First-principles data

Formula	Space group	Method	Result
Ta₂Fe₃Ni	R3̄m	EAM (force field)	polycrystalline shear modulus in the Voigt-Reuss-Hill approximation 86.93 GPa; E_VRH 229.3 GPa; elastic stiffness constant C11 323.6 GPa; elastic stiffness constant C12 148.0 GPa; elastic stiffness constant C13 152.6 GPa; elastic stiffness constant C33 347.2 GPa
Cd2SnS3	P-3m1	GGA-PBEsol	polycrystalline shear modulus in the Voigt-Reuss-Hill approximation 31.02 GPa; E_VRH 81.76 GPa; elastic stiffness constant C11 115.5 GPa; elastic stiffness constant C12 54.51 GPa; elastic stiffness constant C13 56.77 GPa; elastic stiffness constant C33 106.3 GPa
Rh4As4SO3	Cm	MACE-MPA-0 (machine-learned potential)	polycrystalline shear modulus in the Voigt-Reuss-Hill approximation 35.44 GPa; E_VRH 94.64 GPa; ν_H 0.335; longitudinal wave velocity of the polycrystalline aggregate 4.499 km/s; transverse sound velocity v_t of the polycrystalline aggregate 2.240 km/s; Debye temperature from elastic constants 300.1 K
LaTiO	P4/nmm	MACE-MPA-0 (machine-learned potential)	polycrystalline shear modulus in the Voigt-Reuss-Hill approximation 43.27 GPa; E_VRH 114.0 GPa; elastic stiffness constant C11 170.3 GPa; elastic stiffness constant C12 96.69 GPa; elastic stiffness constant C13 68.47 GPa; elastic stiffness constant C33 141.8 GPa